formula & theory & remark & result \\
\hline
a single Mg adatom at a close-packed step of Al(100) & transition-state theory on r2SCAN+rVV10 & this method missed its lab check on barriers & rate per path of hopping on the terrace (25 °C) 230000 s⁻¹; rate per path of hopping on the terrace (100 °C) 7.4e+06 s⁻¹; rate per path of hopping on the terrace (250 °C) 3.9e+08 s⁻¹; rate per path of hopping on the terrace (400 °C) 3.5e+09 s⁻¹ \\
Sb adatom at a close-packed Rh(100) step & transition-state theory on RPBE with PBEsol's prefactor & the same calculation in r2SCAN+rVV10 missed its lab check on barriers & rate per path of hopping on the terrace (25 °C) 0.00037 s⁻¹; rate per path of hopping on the terrace (100 °C) 0.57 s⁻¹; rate per path of hopping on the terrace (250 °C) 2400 s⁻¹; rate per path of hopping on the terrace (400 °C) 250000 s⁻¹ \\
one Pt adatom at the A step of Ir(111), the step with a square microfacet & transition-state theory on RPBE with r2SCAN+rVV10's prefactor & the same calculation in r2SCAN+rVV10 missed its lab check on barriers & rate per path of hopping on the terrace (25 °C) 6.8e+07 s⁻¹; rate per path of hopping on the terrace (100 °C) 5.2e+08 s⁻¹; rate per path of hopping on the terrace (250 °C) 5.3e+09 s⁻¹; rate per path of hopping on the terrace (400 °C) 1.9e+10 s⁻¹ \\
single Fe atom adsorbed at the B step edge (triangular microfacet) of Ag(111) & transition-state theory on PBEsol with r2SCAN+rVV10's prefactor & the same calculation in r2SCAN+rVV10 missed its lab check on barriers; only a scale, as the barrier is under 3 kT & rate per path of hopping on the terrace (25 °C) 1.6e+11 s⁻¹; rate per path of hopping on the terrace (100 °C) 2.7e+11 s⁻¹; rate per path of hopping on the terrace (250 °C) 4.9e+11 s⁻¹; rate per path of hopping on the terrace (400 °C) 6.7e+11 s⁻¹ \\
one In adatom at the A step of Pd(111), the step with a square microfacet & transition-state theory on r2SCAN+rVV10 with PBEsol's prefactor & this method missed its lab check on barriers; the slab's magnetism may be an artefact & rate per path of hopping on the terrace (25 °C) 3.9e+10 s⁻¹ \\